{"compound": "Au1 Ni2 Sn4", "space_group": "R-3m", "system": "In at the Au position (In_Au), 1 in 4", "method": "LDA", "density of states within about 0.4 eV of the Fermi energy [states/eV per atom]": 0.397}
{"compound": "Al3 Cu1 Ga2 Y3", "space_group": "P31m", "method": "r²SCAN+SOC", "density of states within about 0.4 eV of the Fermi energy [states/eV per atom]": 0.380}
{"compound": "Fe2IrCo2NiGa2", "space_group": "P-4m2", "system": "Cu substituting for Ni, 1 in 4", "method": "GGA-PBEsol", "density of states within about 0.4 eV of the Fermi energy [states/eV per atom]": 0.785, "spin polarization ratio near the Fermi energy [%]": -50.44, "highest spin moment of any atom [Bohr magnetons]": 2.843}
{"compound": "Pd1 Se2", "space_group": "Pa-3", "system": "Ni at the Pd position (Ni_Pd), 1 in 8", "method": "HSE", "density of states within about 0.4 eV of the Fermi energy [states/eV per atom]": 0.449}
{"compound": "D024 TiPt3", "space_group": "P6_3/mmc", "system": "Au at the Pt position (Au_Pt) (site 1 of 2), 8.33% Au", "method": "r²SCAN+SOC", "density of states within about 0.4 eV of the Fermi energy [states/eV per atom]": 0.554}
{"compound": "Ni1 Pd7 Pt4", "space_group": "P-3m1", "system": "Co at the Pd position (Co_Pd) (site 3 of 4), 14.3% Co", "method": "TM", "density of states within about 0.4 eV of the Fermi energy [states/eV per atom]": 1.488, "spin polarization ratio near the Fermi energy [%]": -15.02, "total spin moment per cell [Bohr magnetons]": 3.272, "highest spin moment of any atom [Bohr magnetons]": 1.945}
{"compound": "LaPt", "space_group": "Cmcm", "system": "neutral Pt vacancy, 24-atom cell", "method": "OFR2", "density of states within about 0.4 eV of the Fermi energy [states/eV per atom]": 0.759}
{"compound": "Pd2Ge", "space_group": "P31m", "method": "WC", "density of states within about 0.4 eV of the Fermi energy [states/eV per atom]": 0.253}